dielectric-dependent r²SCAN hybrid on r²SCAN geometries predicts that interstitial Si at the C core of the Lomer edge dislocation in SiC [F-43m] (Burgers vector 1/2⟨110⟩, line along ⟨110⟩, glide plane (001), core structure: 5/7 ring, one defect per 12.3 Å of line) (remark: the same calculation in r2SCAN missed its lab check in Si; may be much too strong, as the cell's other dislocations add to the shear; an electronic state is unsure; the crystal between the cell's cores is strongly sheared) has a binding energy to the dislocation (positive if they attract, Fermi level at mid-gap, charge 0 at the core and +3 in the bulk) of 3.92 eV. HSE06 on r²SCAN geometries predicts that Si on As's site at the perfect screw dislocation in GaAs [F-43m] (Burgers vector 1/2⟨110⟩, line along ⟨110⟩, core structure: glide set, reconstructed with a double period, one defect per 16.0 Å of line) (remark: the same calculation in r2SCAN missed its lab check in Si) has a binding energy to the dislocation (positive if they attract, charge -1) of 0.54 eV. dielectric-dependent r²SCAN hybrid on r²SCAN geometries predicts that Y_Ga at an (a+c)-type threading mixed dislocation in gallium nitride (GaN) [P63mc] (Burgers vector 1/3⟨11-23⟩, line along [0001], glide plane (1-100), lowest core structure found, one defect per 10.4 Å of line) (remark: the same calculation in r2SCAN missed its lab check in Si; may not be converged with the cell's size) has a binding energy to the dislocation (positive if they attract, charge 0) of 2.44 eV. r2SCAN meta-GGA predicts that In_Al substitutional defect at a 30° Shockley partial with As core in aluminum arsenide (AlAs) [F-43m] (Burgers vector 1/6⟨112⟩, line along ⟨110⟩, glide plane (111), core structure: glide set, with its core atoms paired along the line, one defect per 16.1 Å of line) (remark: this method missed its lab check in Si) has a binding energy to the dislocation (positive if they attract, Fermi level 0.69 eV above the valence band) of 0.19 eV and a binding energy to the dislocation (positive if they attract, Fermi level 1.05 eV above the valence band) of 0.22 eV. r2SCAN meta-GGA gives Hf on an interstitial site at the Shockley partial with a 90° angle between Burgers vector and dislocation line in silicon (Si) [Fd-3m] (Burgers vector 1/6⟨112⟩, line along ⟨110⟩, glide plane (111), core structure: glide set, with the single-period reconstruction, one defect per 15.4 Å of line) (remark: this method missed its lab check; the clean core has a lower form, which was corrected for) a binding energy to the dislocation (positive if they attract, Fermi level 0.08 eV above the valence band) of 1.27 eV and a binding energy to the dislocation (positive if they attract, Fermi level 0.59 eV above the valence band) of 1.45 eV. r2SCAN meta-GGA predicts that interstitial He at the perfect screw dislocation in germanium (Ge) [Fd-3m] (Burgers vector 1/2⟨110⟩, line along ⟨110⟩, core structure: glide set, reconstructed with a double period, one defect per 16.1 Å of line) (remark: this method missed its lab check in Si; the clean core has a lower form, which was corrected for; the clean dislocation would itself be charged) has a binding energy to the dislocation (positive if they attract, charge 0) of 0.52 eV. r2SCAN meta-GGA predicts that Bi on P's site at the In core of the 90° Shockley partial in InP [F-43m] (Burgers vector 1/6⟨112⟩, line along ⟨110⟩, glide plane (111), core structure: glide set, with the double-period reconstruction, one defect per 16.7 Å of line) (remark: this method missed its lab check in Si; the core shifts or is rebuilt, so it depends on the defects' spacing; includes the potential of a charged line, which depends on the cell) has a binding energy to the dislocation (positive if they attract, Fermi level 0.54 eV above the valence band) of 1.10 eV and a binding energy to the dislocation (positive if they attract, Fermi level 1.03 eV above the valence band) of 0.70 eV. HSE06 on r²SCAN geometries gives interstitial N at the 90° Shockley partial in C [Fd-3m] (Burgers vector 1/6⟨112⟩, line along ⟨110⟩, glide plane (111), core structure: glide set, with the double-period reconstruction, one defect per 10.1 Å of line) (remark: the same calculation in r2SCAN missed its lab check in Si; the core shifts or is rebuilt, so it depends on the defects' spacing) a binding energy to the dislocation (positive if they attract, Fermi level at mid-gap, charge +1 at the core and 0 in the bulk) of 5.62 eV, a binding energy to the dislocation (positive if they attract, charge +1) of 7.57 eV, a binding energy to the dislocation (positive if they attract, charge 0) of 5.45 eV and a binding energy to the dislocation (positive if they attract, charge -1) of 6.29 eV. HSE06 on r²SCAN geometries gives substitutional Si on the P site at the Ga-core undissociated 60° dislocation in gallium phosphide (GaP) [F-43m] (Burgers vector 1/2⟨110⟩, line along ⟨110⟩, glide plane (111), core structure: glide set, with a 5/7 ring and a single period, one defect per 15.4 Å of line) (remark: the same calculation in r2SCAN missed its lab check in Si; includes the potential of a charged line, which depends on the cell) a binding energy to the dislocation (positive if they attract, Fermi level 0.28 eV above the valence band) of 0.84 eV and a binding energy to the dislocation (positive if they attract, Fermi level 1.51 eV above the valence band) of 0.78 eV.